DFT results

SiH₂Cl₂ on the Co/Si-terminated (100) surface of CoSi at an initial Cl coverage of 8.5 atoms nm⁻², in-plane cell area 1.17 nm² by r²SCAN+rVV10//rev-vdW-DF2 (remark: the slab's lower magnetic state isn't used; a rough estimate, and no saddle) -> energy to press the molecule through the layer, relative to the gas 0.77 eV
amorphous gallium-zinc oxide (1:5 Ga:Zn), without defects by HSE06 ΔSCF on r²SCAN geometries (remark: such values missed their lab check; a learned potential made the glass) -> change in the mean binding-energy difference O 1s less Ga 2p (relative to crystalline β-Ga2O3, mean over 7 quenched samples) -0.21 eV, change in the mean binding-energy difference O 1s less Ga 2p (relative to crystalline β-Ga2O3, lowest of 7 quenched samples) -0.35 eV, change in the mean binding-energy difference O 1s less Ga 2p (relative to crystalline β-Ga2O3, highest of 7 quenched samples) -0.06 eV, scatter (1σ) of the change in the mean binding-energy difference O 1s less Ga 2p (over 7 quenched samples) 0.09 eV, change in the mean binding-energy difference O 1s less Zn 2p (relative to crystalline ZnO, mean over 7 quenched samples) -0.29 eV, change in the mean binding-energy difference O 1s less Zn 2p (relative to crystalline ZnO, lowest of 7 quenched samples) -0.41 eV
4H-SiC, complex of vanadium replacing silicon and a carbon self-interstitial, 4H polytype, charge +3, Cs symmetry, local vibrational mode: the highest of 4, an asymmetric C-C-C stretch by PBEsol at r²SCAN's lattice -> harmonic wavenumber 1394 cm-1
bare aluminum (111) substrate, band of the skeletal bend at CH bonded to two C (mixed with the skeletal bend at CH bonded to Al and two C; the lower in wavenumber of 2 such; one mode per cell) at the reacting site after the step RuCp2 → Ru(C5H5)* + C5H5*, in-plane cell area of 1.1 nm² by r²SCAN+rVV10 (remark: the product may have lower forms) -> share of the named motion in the band 72 %
a bilayer of BiTeCl (Te-Bi-Cl from the bottom) in AbC AcB stacking, sites lettered from the bottom, anions in capitals by HSE06-D3(BJ) on r²SCAN+rVV10 geometries (remark: not checked against measurements) -> electrostatic potential step (vacuum above minus below) -2072.3 mV
V_O–OH complex near the Si₄O₅N₂/Si(001) interface, 0.3 Å from interface 1 on the amorphous Si₄O₅N₂ side by DFT-r2SCAN (remark: one site in one model; a lower structure may be missing; its depth differs with its charge; not checked against measurements) -> binding energy (positive if bound) relative to a free OH radical (charge 0 before and after) 3.58 eV, binding energy (positive if bound) relative to a free OH radical (Fermi level at the VBM of Si) 3.58 eV, binding energy (positive if bound) relative to a free OH radical (Fermi level at mid-gap of Si) 3.58 eV, binding energy (positive if bound) relative to a free OH radical (Fermi level at the CBM of Si) 3.67 eV
B diffusion along the Σ9 (221)[1-10] symmetric tilt grain boundary in bcc W by DFT-PBEsol (remark: the same calculation in r2SCAN missed its lab check) -> activation energy including any defect formation (along [1-10]) 1.42 eV, activation energy including any defect formation (along [11-4]) 2.50 eV, activation energy in the easiest direction minus the bulk's -0.18 eV, activation energy in the easiest direction minus the bulk's, plus the segregation energy -3.74 eV
amorphous indium-zinc oxide (5:1 In:Zn), O atom (bonded to 4 In; 2.87 Å from the defect) at an O vacancy (charge 0; the missing O was bonded to 1 In and 2 Zn; nearest metals Zn at 1.6 Å, Zn at 1.6 Å, In at 1.8 Å, In at 3.1 Å and In at 3.6 Å) by DFT-r2SCAN (remark: such values missed their lab check; a learned potential made the glass) -> quadrupole coupling C_Q of ¹⁷O -1.49 MHz, field-gradient asymmetry η 0.88
AlN, complex of sulfur replacing nitrogen and zinc replacing aluminum, charge +1, spin 1/2, about Cs symmetry, nucleus: N with 3 Al at 1.85 to 1.89 Å and 1 Zn at 1.91 Å, 3.36 Å from the atom with the most spin, mean of 2 alike by r²SCAN on HSE06 geometries -> quadrupole coupling eQVzz/h of ¹⁴N 1.15 MHz, net spin on the atom (in its Voronoi cell) 0.063 electrons
H-free amorphous silicon oxycarbide with 9 at.% C (Si₄₂C₁₀O₆₄ model), reaction Si-C + CH3OH → Si-OCH3 + H-C of one molecule with one Si-C bond, at one 1.92 Å bond picked as typical, with the attacked Si bonded to 2 O and 2 C, and the leaving C to 4 Si at angles of 100°, 110° and 113° to the bond, with the molecule beside it, before it reacts by r²SCAN+rVV10 (remark: the glass is a bond-switching model) -> distance from the attacked Si to the leaving C 1.93 Å, distance from the attacked Si to the molecule's O 4.63 Å, distance from the molecule's O to the transferred H 0.97 Å, distance from the leaving C to the transferred H 4.15 Å
amorphous In-Zn oxide (In:Zn = 2:1), H that isn't a hydroxyl's at an O vacancy holding one H (charge 0; with one electron trapped on metals) by DFT-r2SCAN (remark: not checked against measurements; a learned potential made the glass; such forms are almost never the stable ones; most sites may ionize in a larger cell; some sites aren't minima in HSE06; some sites ionize in HSE06; some sites have a separate and much higher structure than the next lower charge's) -> isotropic ¹H hyperfine coupling (mean over 11 sites) 87 MHz, isotropic ¹H hyperfine coupling (lowest of 11 sites) 30 MHz, isotropic ¹H hyperfine coupling (highest of 11 sites) 229 MHz, scatter (1σ) of the isotropic ¹H hyperfine coupling (over 11 sites) 69 MHz, isotropic ¹H hyperfine coupling (mean over the 4 sites where it's bonded to 2 In) 120 MHz, isotropic ¹H hyperfine coupling (mean over the 3 sites where it's bonded to 1 In and 2 Zn) 47 MHz
orthorhombic IrSi (space group No. 62), vacancy-mediated migration of rhenium, substitutional on the Ir site, paired with an Ir vacancy, b < a < c setting by DFT-r2SCAN -> Bader charge of Re (in the lowest state) -0.36 e, magnetic moment of Re (in the lowest state) 0 μB, relaxation volume (in the lowest state) -4.0 Å³, shortest Re-Si distance (in the lowest state) 2.42 Å, shortest Re-Ir distance (in the lowest state) 2.83 Å
amorphous In-Ga-Zn oxide (In:Ga:Zn = 3:2:1), O atom (bonded to 4 In at 2.10 to 2.32 Å), defect-free, quenched sample 6 by r²SCAN with semicore states (remark: such values missed their lab check; a learned potential made the glass) -> quadrupole coupling C_Q of ¹⁷O 1.36 MHz
prereaction complex for the ligand exchange Pt(CH₂CHCH₂)₂(g) + Ga(CH₃)₃(g) → Pt(CH₂CHCH₂)(CH₃)(g) + Ga(CH₂CHCH₂)(CH₃)₂(g), 2S+1 = 1 by PW6B95-D3(BJ)//ωB97X-D3(BJ) (remark: not checked against measurements) -> enthalpy at 298 K relative to the separated reactants -40.2 kJ/mol
one Ar atom on free-standing graphene with a divacancy whose 4 rim atoms each carry one H by transition-state theory on HSE06-D3(BJ) on r²SCAN+rVV10 geometries (remark: not checked against measurements; rough, by a factor of ten or more; no tunnelling) -> log10 of the rate of crossing the barrier through the sheet in s⁻¹ (per opening, from the gas at 1 bar, 25 °C) -105.3, log10 of the rate of crossing the barrier through the sheet in s⁻¹ (per opening, from the gas at 1 bar, 400 °C) -43.4
cubic GaAs (space group No. 216), As-core undissociated 60° dislocation with Au on the Ga site,, Burgers vector 1/2⟨110⟩, line along ⟨110⟩, glide plane (111), core structure: glide set, with a 5/7 ring and a single period, one defect per 16.0 Å of line by DFT-r2SCAN (remark: this method missed its lab check in Si) -> binding energy to the dislocation (positive if they attract, Fermi level 0.16 eV above the valence band) 1.47 eV, binding energy to the dislocation (positive if they attract, Fermi level 0.72 eV above the valence band) 0.79 eV